| Crystal | Symmetry | System | Theory | Remark | Effective mass of electrons [m0] |
|---|---|---|---|---|---|
| zirconium fluoride | Ccce, no. 68 | under 6 GPa pressure | GLLB-SC | doubtful | 5.21 |